First-principles data

When Si-site P at the coincidence heterointerface of CoSi2(111) (Si termination) with Ti(0001) (one solute atom per 0.86 nm², matched at 7:12 surface cells, rotated by 10.9°, Ti strained by -2.2% and -2.2%) is calculated with PBEsol (remark: the same calculation in r2SCAN missed its lab check; an idealized interface, with no sites tried inside the Ti; the partner has distorted; the fracture surfaces are metastable; the interface was relaxed in a higher electronic state; the conductor would break within itself first), the ΔW_sep per solute atom (Rice-Wang), solute on the Ti fracture surface, negative for embrittlement is 0.00 eV.